MgO (Fm-3m), Sn on Mg's site, charge +1, spin 1/2, about Oh symmetry, nucleus: Mg with 6 O at 2.06 to 2.11 Å, 4.25 Å from the atom with the most spin, mean of 6 alike | DD-PBE0 on HSE06 geometries (remark: this charge is never the stable one) | quadrupole coupling eQVzz/h of ²⁵Mg: -1.40 MHz | net spin on the atom (in its Voronoi cell): 0.008 electrons
InGaZnO4 (P2/m), Li on Zn's site next to Mg on Zn's site, Ga and Zn ordered in rows, charge 0, spin 1/2, about C1 symmetry, nucleus: Mg with 5 O at 1.97 to 2.17 Å, part of the defect, 4.1 Å from the atom with the most spin | PBEsol on HSE06 geometries | quadrupole coupling eQVzz/h of ²⁵Mg: -2.64 MHz | net spin on the atom (in its Voronoi cell): 0.000 electrons
4H-CSi, complex formed by vanadium on the Si site and Mg on the Si site, 4H polytype, charge 0, spin 1/2, on the hexagonal site of Si and the quasi-cubic site of Si, about C1 symmetry, nucleus: Mg with 4 C at 2.06 to 2.16 Å, part of the defect, 2.16 Å from the atom with the most spin | PBEsol on HSE06 geometries | quadrupole coupling eQVzz/h of ²⁵Mg: -10.9 MHz | net spin on the atom (in its Voronoi cell): 0.046 electrons
HfO2 (Pca21, no. 29), (Mg_Hf–Mg_Hf) defect complex, charge -1, spin 1/2, about C1 symmetry, nucleus: Mg with 7 O at 1.95 to 2.35 Å, part of the defect, 2.06 Å from the atom with the most spin | PBEsol on HSE06 geometries (remark: this charge is never the stable one; the electron may be partly the host's own; the sign means little, as η is near 1) | quadrupole coupling eQVzz/h of ²⁵Mg: 5.81 MHz
HfZrO4 (Pc), Mg on Hf's site next to W on Hf's site, polar orthorhombic phase, Hf and Zr in alternate (001) planes, charge -2, spin 1, about C1 symmetry, nucleus: Mg with 6 O at 2.07 to 2.30 Å, part of the defect, 3.57 Å from the atom with the most spin | r2SCAN on HSE06 geometries (remark: the sign means little, as η is near 1) | quadrupole coupling eQVzz/h of ²⁵Mg: -4.86 MHz
sapphire (Al2O3), (Mg_Al–C_Al) defect complex, charge +2, spin 1, about C1 symmetry, nucleus: Mg with 6 O at 1.94 to 2.25 Å, part of the defect, 1.97 Å from the atom with the most spin | HSE06 (remark: the sign means little, as η is near 1) | quadrupole coupling eQVzz/h of ²⁵Mg: 6.23 MHz | field-gradient asymmetry η: 0.91
GaP, (Mg_Ga–Mg_Ga) defect complex, charge -1, spin 1/2, about C2v symmetry, nucleus: Mg with 4 P at 2.45 to 2.49 Å, part of the defect, 2.49 Å from the atom with the most spin, mean of 2 alike | HSE06 (remark: probably depends on the cell's size) | quadrupole coupling eQVzz/h of ²⁵Mg: 6.12 MHz | field-gradient asymmetry η: 0.24 | net spin on the atom (in its Voronoi cell): 0.030 electrons | net s spin on the atom (in its PAW sphere): -0.001 electrons | net p spin on the atom (in its PAW sphere): 0.005 electrons | net d spin on the atom (in its PAW sphere): 0.003 electrons